DFT results

| Formula | Symmetry | Functional | Calculated widest gap near the Fermi level [eV] | Calculated gap between filled and empty levels [eV] |
|---|---|---|---|---|
| MnZnTi₂O₆ | R3 | optPBE-vdW | 1.182 | 1.182 |